Computed values

With rev-vdW-DF2, we obtain for a single Al adatom on Si(100)-(2×1), with one OH and one H on each dimer, and every OH on the same side of the row (remark: the same calculation in r2SCAN+rVV10 missed its lab check on metal adatoms; the adatom is only metastable, as it can react with the surface) an adsorption energy from the free atom (negative if bound) of -1.796 eV.